DFT (PBEsol) gives NiGa5 (space group I4/mcm, tetragonal) a direction-averaged CLTE (PBEsol, full QHA, T = 300 K) of 21.0 ppm/°C, a PBEsol thermal expansion mode cancellation ratio −α_neg/α_pos at 300 K of 0.0 % and a 0 K bulk modulus × (average linear CTE at 300 K)² from PBEsol of 30.2 J/(m³ K²).